First-principles data

| Formula | Symmetry | Case | Functional | Result |
|---|---|---|---|---|
| VW | Cmmm | - | GGA-PBEsol | D(E) averaged from about 0.2 eV below to about 0.2 eV above E_F 0.868 states/eV per atom; avg. Fermi velocity v_F 5.021 10⁵ m/s |
| rock-salt ZrN | Fm-3m | (001) surface, 18.2 Å film | GGA-PBE | D(E) averaged from about 0.2 eV below to about 0.2 eV above E_F 0.317 states/eV per atom |
| orthorhombic Ni2GeSi | Pmc21 | (010) surface, 16.9 Å film | revPBE | D(E) averaged from about 0.2 eV below to about 0.2 eV above E_F 0.431 states/eV per atom |
| rhombohedral NiPt | R-3m | (11-20) surface, 5.3 Å film | DFT-LDA | D(E) averaged from about 0.2 eV below to about 0.2 eV above E_F 1.927 states/eV per atom; DOS spin polarization near E_F -56.81 %; maximum spin magnetic moment on a single atom 0.823 Bohr magnetons |